First-principles data

reaction Co(iPr-dad)2* → Co(iPr-dad)* + iPr-dad* on Co/Si-terminated CoSi(100) precovered with 20.5 Co per nm², 1.56 nm² cell, iPr-dad: 1,4-diisopropyl-1,4-diazabutadiene / r²SCAN+rVV10//rev-vdW-DF2 (remark: the same calculation in rev-vdW-DF2 missed its lab check on clean surfaces' barriers; the energy of spin polarization is rev-vdW-DF2's; the barrier may be far too high, as the path may not begin at the reactant's lowest pose; the surface itself rearranges; DFT didn't follow the whole path; the slab's lower magnetic state isn't used; may be off by tenths of an eV, from the treatment of spin) / forward activation barrier from the adsorbed reactant: 3.20 eV
atomic H adsorbed on Si-terminated PtSi(011) (axes b < a < c) precovered with 3.8 CH2CHCH2 per nm², 1.58 nm² cell / r²SCAN+rVV10//rev-vdW-DF2 (remark: the same calculation in rev-vdW-DF2 missed its lab check on clean surfaces) / reaction energy of formation from gaseous H2: -0.29 eV / weakening of adsorption relative to the clean surface (positive if weaker): 0.53 eV
aqueous conversion of [Bi(C3H4N2)2(H2O)6]³⁺ (dodecahedral, singlet, ligand bound by 2 ring N, protonated at ring N ×2) to [Bi(C3H4N2)2(H2O)5]³⁺ (pentagonal bipyramidal, singlet, ligand bound by 2 ring N, protonated at ring N ×2), balanced by liquid water; ligand, in any protonation state: imidazole / LC-ωPBE-D3(BJ)/SMD//B3LYP-D4 with no outer waters (remark: not checked against measurements) / Gibbs energy change under standard-state conditions at 25 °C: -8.1 kJ/mol
a bilayer of BiTeI (Te-Bi-I from the bottom) midway between AbC AcB and AbC BaC stacking, sites lettered from the bottom, anions in capitals / rev-vdW-DF2 (remark: not checked against measurements) / electrostatic potential offset between vacuum plateaus (top minus bottom): -772.3 mV
a shorted capacitor of tetragonal (P4mm) BaTiO3 (001) between Pt(001) electrodes, 17 cation planes thick, ending in BaO, fcc Pt strained to fit the film, abrupt single-domain model, with Pb in place of all the outermost cations at its top interface / TASK on r²SCAN+rVV10 geometries (remark: not checked against measurements; such voltages were far off in lab checks, mostly with the wrong sign) / (φn^top − φn^bottom)/e at zero displacement field: -0.16 V
diffusion of the N self-interstitial along the Σ13 (510)[001] symmetric tilt grain boundary in rock-salt TiN / r²SCAN (remark: not checked against measurements) / ΔE_seg (reference: same defect in bulk TiN, negative = segregation favored): -4.88 eV
amorphous In-Zn-O with In:Zn = 1:5, O atom (bonded to 1 In and 3 Zn at 1.90 to 2.08 Å), melt-quench model no. 6, without defects / HSE06 on r²SCAN geometries (remark: such values missed their lab check; a learned potential made the glass) / ¹⁷O quadrupole coupling C_Q (eQV_zz/h): -2.81 MHz
missing O atom near the interface of amorphous SiO2 with amorphous InGaZnO4, 0.7 Å into the a-InGaZnO4 from interface 2 / HSE (remark: one site in one model; one charge is only metastable; the glass itself may hold the carrier; the defect moves or rebonds away from this site; a lower structure may be missing; this method missed its lab check) / defect level (+2/+1) above EV of a-InGaZnO4: 3.52 eV / defect level (+2/0) above EV of a-InGaZnO4: 3.24 eV
Ga dangling bond (backed by three N) with the Ga replaced by Mg, near the interface of Si3N4 on the polar faces of Al0.25Ga0.75N, site in Al0.25Ga0.75N, distance to interface 1 = 0.6 Å, Al0.25Ga0.75N(0001) metal face next to Si3N4 / HSE (remark: one site in one model) / M_tot (spin) for charge state 0: 0.00 Bohr magnetons / distance from the Mg atom to its nearest bonded neighbor, N, in the 0 charge state: 1.989 angstrom / IAO charge on the magnesium atom (q = 0): 1.63 e
diamond cubic Si (space group Fd-3m), Sn on Si's site next to Te on Si's site, charge +1, spin 1/2, about C3v symmetry, nucleus: Si with 3 Si at 2.33 to 2.34 Å and 1 Te at 2.63 Å, with the most spin, mean of 3 alike / PBEsol on HSE06 geometries (remark: probably depends on the cell's size) / N↑ − N↓ in the atom's Voronoi cell: 0.075 electrons
wurtzite aluminum nitride, Ti–Y defect pair (Ti_Al–Y_Al), charge 0, spin 1/2, about Cs symmetry, nucleus: Al with 4 N at 1.87 to 1.91 Å, 2.95 Å from the atom with the most spin, mean of 2 alike / DD-PBE0 on HSE06 geometries (remark: the isotropic part lacks core polarization) / ²⁷Al Fermi contact coupling A_iso: 2.83 MHz / ²⁷Al dipolar hyperfine coupling b (A∥ = a_iso + 2b): 0.59 MHz
zircon-type hafnium silicate, Al–Si defect pair (Al_Si–Si_Hf), lowest-energy structure taken separately for each charge / DD-r²SCAN (remark: not checked against measurements) / V_rel (q = -2, EF = VBM): 8.5 Å3 / relaxation volume ΔV_rel of the -2 charge state, Fermi energy at the conduction band edge: 0.7 Å3
ZB gallium arsenide, Ir-for-Ga substitution (Ir_Ga), charge +1, spin 1/2, about C3v symmetry, nucleus: Ga with 4 As at 2.44 to 2.48 Å, 4.08 Å from the atom with the most spin, mean of 3 alike / HSE (remark: sensitive to the k-mesh; rough, as it's sensitive to the k-mesh; the isotropic part lacks core polarization) / gallium-69 contact hyperfine constant: 129 MHz / ⁶⁹Ga anisotropic hyperfine parameter b (A∥ = a + 2b): 9.11 MHz
α-cristobalite SiO2(101) with 4.9 × 10¹⁴ NH2 cm⁻², etch step (*O)SiF3 + HF(g) + H2O(g) → *OH + H2O(g) + SiF4(g) (HF breaking the last Si-O back bond, with H2O as the proton's relay; once the site has reacted with 2 HF), computational cell spanning 1.63 nm² in the surface plane / r²SCAN+rVV10 (remark: not checked against measurements; a proton is already shared or passed in the adsorbed state; the surface is metastable, as it has a lower form) / energy of co-adsorption of both molecules prior to reaction (exothermic negative): -1.34 eV
clean α-Al2O3(0001), Cl atom (bonded to Al of the surface) of intact adsorbed SnCl4, coverage 0.73 × 10¹⁴ cm⁻² / r²SCAN on r²SCAN+rVV10 geometries (remark: partly dissociated, with a bond stretched by over 18%; at best metastable, as a reacted form is lower) / net Bader charge of the chlorine atom in the ground state: -0.73 e / final-state partial charge on Cl from Bader analysis, including the charge of the core hole: 0.00 e / adsorbate's uptake of Bader electrons in response to core ionisation (overstates the charge transfer): 0.19
hydroxylated hexagonal La2O3(0001), with 10.0 OH per nm², band of the Hf-O stretch of OH bonded to Hf and La (one mode per cell) at the reacting site after the step O-H* + O-HfCl3* → (O)2HfCl2* + HCl (earlier: HfCl4 binds at O-H and loses Cl as HCl), 1.2 nm² cell / rev-vdW-DF2 (remark: such values missed their lab check in r2SCAN+rVV10; one of several forms of this termination; the product may have lower forms) / harmonic vibrational wavenumber ν̃: 432 cm-1